| compound | space group | system | theory | remark | result |
|---|---|---|---|---|---|
| (101)-oriented ordered W₀.₅Mo₀.₅Si₂ surface | P4/mmm, no. 123 | 11.9 Å thick film | PBEsol | - | mean distance to the nearest neighbour 2.553 Å; distance between the film's outermost nuclei 10.61 Å; shortest distance between two atoms 2.515 Å |
| (11-20)-oriented RuPt surface | P-6m2, no. 187 | 5.5 Å thick film | r2SCAN | - | mean distance to the nearest neighbour 2.555 Å; distance between the film's outermost nuclei 4.021 Å; shortest distance between two atoms 2.494 Å |
| V2CB | - | (110) film, about 8 Å thick ({100} on the underlying cubic axes), with Cr for the outermost V | PBE | - | mean distance to the nearest neighbour 2.013 Å; height between the outermost atoms 6.535 Å; distance from a replaced site to the nearest atom of the rest of the film 1.880 Å |
| Y2Sc3N5 | Immm | (010) surface, 4.7 Å film | PBE | - | mean distance to the nearest neighbour 2.177 Å; distance between the film's outermost nuclei 2.791 Å; shortest distance between two atoms 2.114 Å |
| (001)-oriented titania surface | Pnma, no. 62 | 9.1 Å thick film | PBE | - | mean distance to the nearest neighbour 1.861 Å; distance between the film's outermost nuclei 7.747 Å; shortest distance between two atoms 1.807 Å |
| AlN | F-43m | (110) surface, 10.9 Å film | PBE | - | mean distance to the nearest neighbour 1.866 Å; distance between the film's outermost nuclei 9.324 Å; shortest distance between two atoms 1.796 Å |
| MgAg₂La | - | (110)-oriented film, thickness: approx. 10 Å, indexing: ordered cell, substitution: Ca for outermost La | PBEsol | - | mean distance to the nearest neighbour 2.869 Å; height between the outermost atoms 8.382 Å; distance from a replaced site to the nearest atom of the rest of the film 2.936 Å |
| (010)-oriented ordered CdS₀.₆Se₀.₄ surface | Cm, no. 8 | 8.5 Å thick film | PBE | - | mean distance to the nearest neighbour 2.534 Å; distance between the film's outermost nuclei 6.995 Å; shortest distance between two atoms 2.487 Å |
| (11-20)-oriented ordered Ga₀.₅Al₁.₅O₃ surface | R-3, no. 148 | 4.8 Å thick film | PBEsol | - | mean distance to the nearest neighbour 1.761 Å; distance between the film's outermost nuclei 4.105 Å; shortest distance between two atoms 1.697 Å |
| (100)-oriented SrCu₂O₃ surface | Pmmn, no. 59 | 7.9 Å thick film | PBEsol | - | mean distance to the nearest neighbour 1.982 Å; distance between the film's outermost nuclei 6.048 Å; shortest distance between two atoms 1.863 Å |
| Ti | - | (0001) film, about 9 Å thick, with Ta for the outermost Ti | PBEsol | - | mean distance to the nearest neighbour 2.859 Å; height between the outermost atoms 6.970 Å; distance from a replaced site to the nearest atom of the rest of the film 2.859 Å |
| (001)-oriented B20 cobalt monogermanide surface | P2₁3, no. 198 | 4.6 Å thick film | PBEsol | - | mean distance to the nearest neighbour 2.321 Å; distance between the film's outermost nuclei 3.012 Å; shortest distance between two atoms 2.290 Å |
| (010)-oriented TiMo₂ surface | P2₁/m, no. 11 | 4.4 Å thick film | PBEsol | - | mean distance to the nearest neighbour 2.507 Å; distance between the film's outermost nuclei 2.105 Å; shortest distance between two atoms 2.496 Å |
| VRuN | I-4m2 | (100) surface, 6.1 Å film | PBE | - | mean distance to the nearest neighbour 2.024 Å; distance between the film's outermost nuclei 4.325 Å; shortest distance between two atoms 1.892 Å |
| CoNiGeSi₃ | - | (11-20)-oriented film, ~8 Å thick, outermost Co replaced by Pd | PBE | - | mean distance to the nearest neighbour 2.358 Å; height between the outermost atoms 6.293 Å; distance from a replaced site to the nearest atom of the rest of the film 2.468 Å |
| NiFe | Cccm | (001) surface, 6.2 Å film | PBE | - | mean distance to the nearest neighbour 2.416 Å; distance between the film's outermost nuclei 4.831 Å; shortest distance between two atoms 2.373 Å |
| β-quartz GeO2 | P6222 | - | PBEsol | doubtful | mean distance to the nearest neighbour 1.736 Å; lattice constant c 5.897 Å; mean distance from Ge to its 4 nearest neighbours 1.736 Å |
| TiNbO₄ | - | (100)-oriented film, film thickness ca. 10 Å, Miller indices {110} in the underlying tetragonal lattice, S substitution at the outermost O positions | PBE | - | mean distance to the nearest neighbour 2.021 Å; height between the outermost atoms 10.49 Å; distance from a replaced site to the nearest atom of the rest of the film 2.313 Å |
| (100)-oriented silicon dioxide surface | Pna2₁, no. 33 | 10.3 Å thick film | PBE | - | mean distance to the nearest neighbour 1.596 Å; distance between the film's outermost nuclei 9.257 Å; shortest distance between two atoms 1.540 Å |
| (110)-oriented full-Heusler TiFe₂Sn surface | - | 8.4 Å thick film | PBEsol | - | mean distance to the nearest neighbour 2.492 Å; distance between the film's outermost nuclei 6.943 Å; shortest distance between two atoms 2.442 Å |
| (001)-oriented lithium scandate surface | P4₁2₁2, no. 92 | 4.9 Å thick film | r2SCAN | - | mean distance to the nearest neighbour 1.900 Å; distance between the film's outermost nuclei 3.464 Å; shortest distance between two atoms 1.848 Å |
| (11-20)-oriented CoPd surface | R-3m, no. 166 | 4.0 Å thick film | PBE | - | mean distance to the nearest neighbour 2.476 Å; distance between the film's outermost nuclei 2.725 Å; shortest distance between two atoms 2.217 Å |
| (110)-oriented cubic potassium antimonide surface | - | 11.9 Å thick film | PBEsol | - | mean distance to the nearest neighbour 3.507 Å; distance between the film's outermost nuclei 9.877 Å; shortest distance between two atoms 3.444 Å |
| GeSiO4 | P21 | (100) surface, 4.4 Å film | PBEsol | - | mean distance to the nearest neighbour 1.652 Å; distance between the film's outermost nuclei 2.342 Å; shortest distance between two atoms 1.605 Å |